| Formula | Case | Theory | Remark | Result |
|---|---|---|---|---|
| CuAu-I ordered InGaAs2 | vacancy–H defect pair (Va_In–H_i), In and Ga in alternate (001) planes (the real alloy is mostly random), charge -1, Cs symmetry, local vibrational mode: the 2nd highest of 3, a bend or wag of H across its bond to As | r²SCAN | a nearby empty level may soften the modes too much | deuterium isotopic shift Δν in the harmonic approximation (D substituted for the defect H) -164.2 cm⁻¹; ν(H)/ν(D) (harmonic, H → D at the defect) 1.393 |
| amorphous In-Ga-Zn oxide (In:Ga:Zn = 5:1:3) | Zn atom (bonded to 4 O; 3.97 Å from the defect) at an O vacancy (charge 0; the missing O was bonded to 4 In; nearest metals In at 1.8 Å, In at 1.9 Å, In at 1.9 Å, In at 3.6 Å and In at 3.7 Å) | r²SCAN | such values missed their lab check; a learned potential made the glass | ⁶⁷Zn quadrupolar coupling constant C_Q 15.3 MHz; EFG asymmetry parameter η 0.29 |
| amorphous In-Ga-Zn oxide (In:Ga:Zn = 1:3:6) | O atom (neighbours Ga at 1.93 Å (which has 4 O), Zn at 1.97 Å (4 O), Zn at 1.99 Å (3 O), In at 2.16 Å (5 O); 2.54 Å from the defect) at an O vacancy (charge +2; the missing O was bonded to 1 Ga and 3 Zn; nearest metals Zn at 2.0 Å, Zn at 2.5 Å, Zn at 2.8 Å, Zn at 2.8 Å and Ga at 3.0 Å), 1 eV broadening, energy scale calibrated to ZnO's measured peak | r2SCAN with a full core hole | not checked against measurements; a learned potential made the glass; includes a lasting rearrangement of the glass | O K-edge XAS peak cross-section (1st of 3 peaks) 1.44 Mb; O K-edge absorption cross section at the 2nd of 3 peaks 0.69 Mb; photoabsorption cross-section σ at the 3rd of 3 O K-edge peaks 0.44 Mb |
| zircon (ZrSiO4) | Al–N defect pair (Al_Si–N_O), charge +3, spin 1/2, about C1 symmetry, nucleus: Si with 4 O at 1.62 to 1.64 Å, 3.04 Å from the atom with the most spin | PBEsol on HSE06 geometries | - | spin density integrated over the atom's Voronoi cell 0.001 electrons |